We ran r2SCAN+rVV10 on a shorted PbTiO3-based FeCAP (P4mm phase, (001) orientation) with Cr(001) electrodes (16 cation planes thick, ending in TiO2 below and PbO above, bcc Cr strained to fit the film, abrupt single-domain model) (remark: not checked against measurements) and found that its minimum principal strain of the electrode matched to the film (tensile positive) is -2.8 % and its higher principal misfit strain in the electrode fitted to the film (+ tensile, − compressive) is -2.8 %.
We ran r2SCAN+rVV10 on the short-circuited VN(111)/wz-Al0.86Sc0.14N(0001)/VN(111) heterostructure with each electrode terminated by its N plane (8-cation-layer film, minority cations ordered in zigzag chains, NaCl-type VN electrodes strained to the film's lattice, monodomain, sharp interfaces) (remark: not checked against measurements) and found that its minimum principal strain of the electrode matched to the film (tensile positive) is -3.7 % and its higher principal misfit strain in the electrode fitted to the film (+ tensile, − compressive) is -3.4 %.
When a wurtzite-phase Zn0.67Mg0.33O (0001) layer between two grounded Hf (0001) contacts (film thickness 8 cation layers, ordered zigzag chains of the minor cation, hcp Hf constrained to the film's in-plane lattice, one domain) is calculated with r2SCAN+rVV10 (remark: not checked against measurements), the minimum principal strain of the electrode matched to the film (tensile positive) is 1.7 % and the higher principal misfit strain in the electrode fitted to the film (+ tensile, − compressive) is 1.7 %.
We ran r2SCAN+rVV10 on a shorted capacitor of wurtzite AlN (0001) between Ag(001) electrodes (8 cation planes thick, fcc Ag strained to fit the film, abrupt single-domain model) (remark: not checked against measurements) and found that its minimum principal strain of the electrode matched to the film (tensile positive) is -7.0 % and its higher principal misfit strain in the electrode fitted to the film (+ tensile, − compressive) is -6.1 %.